Calculated properties

Calculations on a surface Ge atom (bonded to 3 Ge, and to N of the adsorbate; 0.3 Å below the adsorbate-free surface's top heavy atom) beside the adsorbed product of the step SiH3(NiPr2) → SiH3* + NiPr2* on bare Ge(100), with buckled dimers (p(2×2)) (coverage 0.78 per nm²) with PBEsol ΔSCF on r2SCAN+rVV10 geometries (remark: its lab check passed, but had no case like this; a 3p hole stands in for the 3d one; the product may have lower forms) yield an E$_B$(Ge 3d5/2) (adsorbate-free surface E$_{vac}$ = 0, calibrated to one experimental line) of 34.20 eV and a Ge 3d5/2 relative binding energy (substrate line set to zero) of 0.38 eV.